Simulation summary

theta-Al2O3 in C2/m, no. 12, Mg_Al-Hf_Al associate, charge -1, spin 1/2, on the Al site with 6 O at a mean 1.93 Å and the Al site with 6 O at a mean 1.93 Å, about C1 symmetry, nucleus: O with 2 Al at 1.75 to 1.82 Å and 1 Hf at 2.05 Å, 2.05 Å from the atom with the most spin by HSE06 → ¹⁷O HFC principal value A_ii (lowest in magnitude) -22.6 MHz, ¹⁷O HFC principal value A_ii (second largest in magnitude) -23.2 MHz, oxygen-17 hyperfine interaction tensor eigenvalue farthest from zero -48.1 MHz, core correction A_1c to the ¹⁷O Fermi-contact hyperfine coupling 4.81 MHz
HfZrO4 in Pc, no. 7, Si_Hf-Si_Hf associate, polar orthorhombic phase, Hf and Zr in alternate (001) planes, charge +1, spin 1/2, about C1 symmetry, nucleus: O with 1 Si at 1.65 Å and 2 Zr at 2.18 to 2.34 Å, 2.56 Å from the atom with the most spin by HSE06 (remark: a lower, rearranged state exists) → ¹⁷O HFC principal value A_ii (lowest in magnitude) -5.46 MHz, ¹⁷O HFC principal value A_ii (second largest in magnitude) -5.74 MHz, oxygen-17 hyperfine interaction tensor eigenvalue farthest from zero -33.5 MHz, core correction A_1c to the ¹⁷O Fermi-contact hyperfine coupling 7.48 MHz